orthorhombic AlCu<sub>6</sub>Pb in Pmm2, No. 25; PET-OMAD-S (machine-learned potential); Hill shear modulus 42.76 GPa; polycrystalline Young's modulus (Hill) 113.7 GPa
tetragonal Al<sub>2</sub>GaInN<sub>4</sub> in P-42m, No. 111; DFT-r2SCAN; calculated VBM–CBM gap 2.3 eV
CaS in Fm-3m, on the lattice of SrS; DFT-PBEsol; static k value 20; vs measured: unstrained CaS (Fm-3m): static permittivity 9.3
Bi2Sb2Te3Se3, sheet, -0.8% biaxial strain in its plane; HSE06@PBE; calculated E<sub>g</sub>^dir 1.115 eV